First-principles data

Sr3BO3P (P6_3/mmc, hexagonal) by HSE06 => calculated bandgap energy 2.91 eV
Mo2NiO6 (Pbcn, orthorhombic) by HSE06 => calculated bandgap energy 1.33 eV
Zr3GeO8 (I-42m, tetragonal) by r2SCAN => calculated bandgap energy 4.60 eV
HfBi2BaO6 (R3, rhombohedral) by r²SCANh => calculated bandgap energy 3.40 eV